12H-CdI2 (P-3m1), sheet, 2 layers by vdW-DF-cx -> IP 6.41 eV
ScB$_{2}$C (Pmma) by r2SCAN -> cell length a 5.897 angstrom, length of lattice vector b 3.225 angstrom, c-axis lattice parameter 4.096 angstrom
LiAlSe2 (I-42d), (110) surface, 10.3 Å film by PBEsol -> surface formation energy 0.54 J m-2
BaTeSe2 (C2/c) by PBEsol -> separation of the closest pair of atoms 2.615 angstrom
RbK2IrH6 (Fm-3m), Cs substituting for Rb, 1 in 4 by HSE06 -> calculated maximum bandgap in the neighbourhood of the Fermi energy 4.612 eV, calculated energy of the lowest unoccupied state relative to the highest occupied state 4.612 eV
(001) TiVGe surface (I4/mmm), 6.9-Å-thick slab by HSE06 -> work function 3.56 eV
(110) FeAs$_{4}$ surface (C2/m), 10.5-Å-thick slab by HSE06 (remark: doubtful: it includes the strain energy of another functional's geometry) -> surface formation energy 1.53 J m-2
In6AlGa3P2As8 (C2) by HSE06 -> E$_{f}$ -0.40 eV atom⁻¹
(110) Ti$_{2}$FeCoSb$_{2}$ surface (I$\bar{4}$2d), 8.3-Å-thick slab by r2SCAN (remark: doubtful) -> calculated electronic band gap 0.21 eV
ScIn$_{4}$GaN$_{6}$ (Cm), neutral missing In atom ($\mathrm{v_{In}}$) (site 1 of 4), 36-atom supercell by LDA -> total spin magnetic moment of the cell 3 Bohr magnetons, maximum atom-resolved spin moment 0.818 Bohr magnetons
Ta$_{5}$Cr (Cmmm), neutral missing Ta atom ($\mathrm{v_{Ta}}$) (site 1 of 3), 24-atom supercell by PBEsol -> mean density of states in a window of roughly ±0.4 eV centred on E$_{F}$ 1.236 states/eV per atom
(110) TiWMoAl surface (F$\bar{4}$3m), 6.6-Å-thick slab by rev-vdW-DF2 -> mean density of states in a window of roughly ±0.2 eV centred on E$_{F}$ 0.913 states/eV per atom
BaV$_{2}$P$_{2}$ (I4/mmm) by HSE06 -> mean density of states in a window of roughly ±0.4 eV centred on E$_{F}$ 0.479 states/eV per atom
Rb$_{2}$ThSnS$_{4}$ (P2/m), neutral missing S atom ($\mathrm{v_{S}}$) (next to 2 Sn and 1 Th), 32-atom cell, chemical potentials of the pure elements by MACE-MPA-0 (machine-learned potential) -> ΔE$_{f}$ 3.20 eV
YRh$_{2}$Ga$_{2}$ (Cmme), Sn substituting for Ga ($\mathrm{Sn_{Ga}}$) (4-fold site), site fraction 1/12 by r2SCAN -> substitution energy E$_{sub}$ 0.43 eV
NbTi2Te6 (C2/m) by rVV10 -> E$_{f}$ -0.53 eV atom⁻¹
molybdenum(III) bromide (MoBr$_{3}$) (Pmmn), neutral missing Br atom ($\mathrm{v_{Br}}$) (site 3 of 4), 32-atom supercell by rVV10 -> total spin magnetic moment of the cell 1 Bohr magnetons, maximum atom-resolved spin moment 1.858 Bohr magnetons
(11$\bar{2}$0) Sr$_{2}$PdGa$_{3}$ surface (P$\bar{6}$m2), 4.3-Å-thick slab by r2SCAN -> mean nearest-neighbour distance 2.632 angstrom, distance between the top and bottom atomic planes of the slab 2.836 angstrom, separation of the closest pair of atoms 2.369 angstrom
SnSTe (Pmc21) by rev-vdW-DF2 -> reflectivity at 589 nm 41.02 %, n(589 nm) 3.246, extinction coefficient κ (λ = 589 nm) 1.996, n(193 nm) 1.139, extinction coefficient κ (λ = 193 nm) 2.130
(11$\bar{2}$0) Na$_{2}$SrO$_{2}$ surface (P$\bar{3}$m1), 5.6-Å-thick slab by PBEsol -> surface formation energy 0.93 J m-2
VPt2S4Te2 (C2/m), sheet, 2 layers by r²SCAN+D3(BJ) -> total magnetic moment per atom 0.14 μB/atom
Te2As2S (R-3m), sheet, 2 layers by MS-PBEl -> IP 4.75 eV
MgBeSi2P4 (I-4) by PBEsol -> G$_{VRH}$ 45.73 GPa, Hill-averaged Young's modulus 116.5 GPa, second-order elastic constant C$_{11}$ 128.8 GPa, second-order elastic constant C$_{12}$ 61.06 GPa, second-order elastic constant C$_{13}$ 66.26 GPa, second-order elastic constant C$_{33}$ 128.9 GPa
Rb$_{2}$PbSnF$_{6}$ (R3), S substituting for F ($\mathrm{S_{F}}$) (next to 1 Sn), site fraction 1/24 by HSE06 (remark: doubtful: a missing or small moment may come from starting with too little spin, or none) -> calculated maximum bandgap in the neighbourhood of the Fermi energy 1.931 eV, calculated energy of the lowest unoccupied state relative to the highest occupied state 0.000 eV
TaSn$_{2}$S$_{4}$Se$_{2}$ (C2/m), 2D form, 1-layer-thick film by rVV10 -> E$_{f}$ -0.50 eV atom⁻¹
(110) wurtzite-stannite copper cadmium germanium selenide surface, 10.4-Å-thick slab by HISS -> calculated electronic band gap 2.13 eV [lab value: bulk Cu2CdGeSe4 (wurtz-stannite, Pmn21): band gap 1.2 eV (300 K, direct)]
ZrTi$_{2}$TaN (P4/mmm) by HSE06 (remark: doubtful: the cell and its end members may not have kept one structure) -> mixing enthalpy with respect to Pm$\bar{3}$m Ti$_{3}$TaN and Pm$\bar{3}$m Zr$_{3}$TaN 22.60 meV atom⁻¹
Au3Cu (Pm-3m), Cr substituting for Au, 16.7% Cr by PBEsol -> cell length a 3.954 angstrom, ⟨d$_{NN}$⟩ (dopant site, 12-fold coordination) 2.796 angstrom, relative change in mean atomic volume -1.597 %
V$_{5}$FeC$_{2}$ (Pmn2$_{1}$) by HSE06 -> mean density of states in a window of roughly ±0.4 eV centred on E$_{F}$ 0.569 states/eV per atom, mixing enthalpy with respect to Pnma V$_{3}$C and Pnma Fe$_{3}$C 155.7 meV atom⁻¹
In2GaP2As (Cm) by r2SCAN -> calculated maximum bandgap in the neighbourhood of the Fermi energy 0.853 eV, calculated energy of the lowest unoccupied state relative to the highest occupied state 0.853 eV
ordered Hf$_{0.5}$Zr$_{0.5}$As$_{0.5}$P$_{0.5}$ (P$\bar{3}$m1) by optB88-vdW -> mean density of states in a window of roughly ±0.4 eV centred on E$_{F}$ 0.284 states/eV per atom
ZrSSe (P2/m), 2D form, 3-layer-thick film by r²SCAN+rVV10 -> IP 6.21 eV